rhombohedral BaCuZn2 (11-20) (R-3m), slab thickness = 6.4 Å; HSE06 hybrid DFT; work function: 2.73 eV
tetragonal La3Ta2N6 (101) (I4/mmm), slab thickness = 11.9 Å; BEEF-vdW; density of states within about 0.2 eV of the Fermi level: 0.186 states/eV per atom
y-YDS, W substitutional on Y (WY), substituted fraction x = 1/8; DFT (PBEsol); net spin moment of the cell: 3 μB
hexagonal V4GaGeC2 (11-20) (P-6m2), slab thickness = 4.4 Å; DFT-LDA; density of states within about 0.2 eV of the Fermi level: 0.477 states/eV per atom
Rh2O3(II)-type iron sesquioxide (100), slab thickness = 6.9 Å; DFT (PBEsol) (remark: doubtful); surface energy: 0.94 J/m2; vs lab value: Fe2O3 (R-3c): mean surface energy 1.35 J/m² (300 K)
γ-Ge3N4 (Fd-3m), W substituting for Ge (6-fold site), 1 in 24; HSE06 hybrid DFT; calculated widest gap near the Fermi level: 1.202 eV; calculated gap between filled and empty levels: 0.876 eV; net spin moment of the cell: 2 μB; largest spin moment on one atom: 1.468 μB
tetragonal TiNb2Al2 (P4/mbm), Mn substitutional on Ti (MnTi), substituted fraction x = 1/6; HSE06 hybrid DFT; density of states within about 0.4 eV of the Fermi level: 0.509 states/eV per atom; spin polarisation near the Fermi level: 3.37 %; largest spin moment on one atom: 4.319 μB
Zn2In2O5 (R3m), (11-20) surface, 5.2 Å film; r2SCAN meta-GGA; surface energy: 1.10 J/m2
SrZnO2 (R-3m); DFT (PBEsol); hole mass (harmonic mean over directions): 1.326 m_e; shear modulus (Hill average): 11.28 GPa; Young's modulus (Hill average): 32.06 GPa; elastic constant C11: 85.94 GPa; elastic constant C12: 37.53 GPa
monoclinic Sr2Pt2Al3 (C2/m); optB88-vdW; density of states within about 0.2 eV of the Fermi level: 0.413 states/eV per atom
Hf5Ga2Sb (Fmmm), neutral Ga vacancy, 32-atom cell; r2SCAN meta-GGA; mean outward shift of the defect site's first shell of neighbours: 0.010 Å; largest shift of a host atom: 0.180 Å
monoclinic LaInZnTeSe2 (Pm); r2SCAN meta-GGA; transverse speed of sound in a polycrystal: 1.592 km/s; elastic Debye temperature: 164.9 K
orthorhombic InAlB2P4 (Pmm2), neutral P vacancy (VP) (site 1 of 3), simulation box of 32 atoms; HSE06 hybrid DFT; calculated gap between filled and empty levels: 0.000 eV; net spin moment of the cell: 1 μB; largest spin moment on one atom: 0.157 μB
tetragonal Y2HfP3 (100) (I4/mmm), slab thickness = 11.6 Å; DFT (PBEsol); work function: 3.59 eV
monoclinic CdSn2I6 (C2/m), sheet, 1L; DFT-LDA; electron affinity: 4.13 eV
tetragonal LaZrSi (P4/nmm); r2SCAN meta-GGA; volume: 25.1 Å³/atom
vesignieite BaH2Cu3V2O10 (C2/m), neutral Cu vacancy (Vac_Cu) (2-fold site), simulation box of 36 atoms; DFT (PBEsol) (remark: not the ground state); density of states within about 0.4 eV of the Fermi level: 0.276 states/eV per atom; spin polarisation near the Fermi level: 14.48 %; net spin moment of the cell: 0.907 μB; largest spin moment on one atom: 0.597 μB
orthorhombic strontium tellurate (001) (Pbcn), slab thickness = 7.6 Å; HISS; ionization energy: 8.41 eV
monoclinic Ge5Si7 (P2), Ga substitutional on Ge (GaGe) (site 1 of 3), substituted fraction x = 1/10; HSE06 hybrid DFT; calculated widest gap near the Fermi level: 0.834 eV; calculated gap between filled and empty levels: 0.000 eV
tetragonal PoGa2Se4 (100) (I4/m), slab thickness = 11.3 Å; DFT-LDA (remark: doubtful: it includes the strain energy of another functional's geometry); surface energy: 0.41 J/m2
Ga3NPAs (P3m1), neutral H interstitial, 48-atom cell, from the pure elements; r2SCAN+D3(BJ)-ATM; formation energy: -0.16 eV
CrB-type tantalum monoboride; v2-sregTM; density of states within about 0.4 eV of the Fermi level: 0.209 states/eV per atom
orthorhombic Al2GaPAs2 (010) (Imm2), slab thickness = 17.8 Å; DFT-LDA (remark: doubtful: it includes the strain energy of another functional's geometry); surface energy: 0.94 J/m2
hexagonal CsYbS2 (P63/mmc), Cl substitutional on S (ClS), substituted fraction x = 1/16; r2SCAN meta-GGA; lattice constant a: 4.070 Å; lattice constant c: 15.98 Å; mean distance from the doped site to its 3 nearest neighbours: 2.883 Å; change in volume per atom: 0.572 %